Computed values

With DFT (PBEsol), we obtain for a (100) slab of ordered Hf$_{0.5}$Zr$_{0.5}$O$_{2}$ (space group C2/m) (5.9 Å thick) (remark: doubtful: it includes the strain energy of another functional's geometry) a surface energy of 1.14 J/m2.

Calculations on a (11$\bar{2}$0) slab of Ag$_{3}$Al$_{4}$ (space group R3m) (4.4 Å thick) with DFT (PBE) (remark: doubtful: it includes the strain energy of another functional's geometry) yield a surface energy of 0.99 J/m2.

Calculations on the (010) surface of TiSi (space group Cmmm) (8.2 Å film) with DFT-LDA yield a surface energy of 1.52 J/m2.

Calculations on the (101) surface of NiO (space group P42/mmc) (4.9 Å film) with rigid-ion Morse (force field) yield a surface energy of 0.76 J/m2.

With SevenNet-0 (machine-learned potential), we obtain for a (001) slab of WMo$_{2}$Si$_{6}$ (space group C222) (6.6 Å thick) a surface energy of 1.11 J/m2.

Calculations on a (11$\bar{2}$0) slab of ordered AlP$_{0.5}$As$_{0.5}$ (space group R3m) (7.9 Å thick) with PET-OMAD-S+D3(BJ) (machine-learned potential) yield a surface energy of 1.15 J/m2.

With DFT (PBE), we obtain for a (010) slab of ordered Ga$_{1.5}$Al$_{0.5}$S$_{3}$ (space group Cm) (3.7 Å thick) a surface energy of 0.26 J/m2.

With r2SCAN+SOC, we obtain for a (010) slab of ZrPtGe$_{2}$ (space group Pmn2$_{1}$) (6.2 Å thick) (remark: doubtful: it includes the strain energy of another functional's geometry) a surface energy of 1.17 J/m2.

With MACE-MPA-0 (machine-learned potential), we obtain for a (11$\bar{2}$0) slab of rhombohedral LaCuO$_{3}$ (5.5 Å thick) a surface energy of 0.66 J/m2.

With PBE+D3(BJ), we obtain for the (001) surface of CrB-type CaSi (space group Cmcm) (5.8 Å film) a surface energy of 1.16 J/m2.

Calculations on a (100) slab of PdF$_{4}$ (palladium tetrafluoride) (space group I4$_{1}$md) (13.2 Å thick) with DFT (PBE) (remark: doubtful: it includes the strain energy of another functional's geometry) yield a surface energy of 0.60 J/m2.

Calculations on the (010) surface of Ge2N2O (space group Cmc21) (8.8 Å film) with DFT (PBE) yield a surface energy of 1.44 J/m2.